{"compound": "SrMgAu5", "space_group": "I-4m2, tetragonal", "system": "(100) surface, 10.7-Å-thick slab", "method": "rev-vdW-DF2", "calculated VBM–CBM gap [eV]": 0.00}
{"compound": "Hf2NiC", "space_group": "Cmcm", "system": "(001) surface, 8.4 Å film", "method": "HSE06", "calculated VBM–CBM gap [eV]": 0.00}